Computed values

YbMgGe in Pnma, No. 62, (100) surface, 7.2 Å thin film
functional: PBEsol
surface energy γ: 1.06 J m-2

Cs2HfCl4Br2 in C2/m, No. 12, (110) surface, 12.7 Å thin film
functional: TM
remark: doubtful: it includes the strain energy of another functional's geometry
surface energy γ: 0.14 J m-2

Mg2LaZn2Sn2 in R-3m, No. 166, (11-20) surface, 4.7 Å thin film
functional: r2SCAN+SOC
remark: doubtful: it includes the strain energy of another functional's geometry
surface energy γ: 0.67 J m-2

ZrTiN in C2/m, (010) surface, 6.3 Å film
functional: r2SCAN+rVV10
surface energy γ: 2.58 J m-2